Simulation summary

Q: What does B3LYP-D4/C-PCM with 12 explicit outer waters give for the [Zr(C$_6$H$_5$O$_7$)(OH)$_2$(H$_2$O)$_2$]⁻ anion in water (capped octahedral, singlet, ligand bound by 1 alcohol O and 2 carboxyl O, protonated at carboxyl O; ligand, in any protonation state: citrate)?
A: The mean bond length from Zr to the ligand's alcohol O is 2.092 Å, the mean bond length from Zr to the ligand's carboxyl O is 2.231 Å, the mean bond length from Zr to hydroxide is 2.071 Å, the mean bond length from Zr to water is 2.276 Å, the number of hydrogen bonds donated to the outer waters is 4 and the number of hydrogen bonds accepted from the outer waters is 9.